1. LaAu2Ge [#194]: r²SCAN mean Bader charge (La) 1.72 e, mean Bader charge (Au) -0.83 e, mean Bader charge (Ge) -0.06 e
2. K2MoO2(PO4) [#42]: r2SCAN+U mean Bader charge (K) 0.87 e, mean Bader charge (Mo) 2.58 e, mean Bader charge (P) 3.87 e, mean Bader charge (O) -1.37 e
3. LaYCl6 [#148]: r2SCAN+rVV10 mean Bader charge (La) 2.16 e, mean Bader charge (Y) 2.20 e, mean Bader charge (Cl) -0.73 e
4. Cu3Ag2Ga8 [P2/m]: r²SCAN mean Bader charge (Cu) -0.22 e, mean Bader charge (Ag) -0.32 e, mean Bader charge (Ga) 0.16 e
5. A7 P [#166]: r2SCAN+rVV10 mean Bader charge (P) 0.00 e
6. La2WTe6O18 [#158]: r2SCAN+rVV10 mean Bader charge (La) 2.30 e, mean Bader charge (W) 2.97 e, mean Bader charge (Te) 2.43 e, mean Bader charge (O) -1.23 e
7. VMoNiIr [#47]: r²SCAN mean Bader charge (V) 1.08 e, mean Bader charge (Mo) 0.51 e, mean Bader charge (Ni) -0.33 e, mean Bader charge (Ir) -1.26 e
8. paraelectric LiNbO3: r²SCAN mean Bader charge (Li) 0.91 e, mean Bader charge (Nb) 2.92 e, mean Bader charge (O) -1.28 e
9. Ca3Pt3Al [#63]: r²SCAN mean Bader charge (Ca) 1.38 e, mean Bader charge (Pt) -1.89 e, mean Bader charge (Al) 1.55 e
10. KCrGeS3 [#11]: r²SCAN mean Bader charge (K) 0.83 e, mean Bader charge (Cr) 1.42 e, mean Bader charge (Ge) 0.75 e, mean Bader charge (S) -1.00 e
11. C2H6MnO6 [#14]: r2SCAN+U+rVV10 mean Bader charge (Mn) 1.61 e, mean Bader charge (H) 0.46 e, mean Bader charge (C) 1.70 e, mean Bader charge (O) -1.29 e
12. In3V2F9 [#167]: r2SCAN+U mean Bader charge (In) 0.95 e, mean Bader charge (V) 2.08 e, mean Bader charge (F) -0.78 e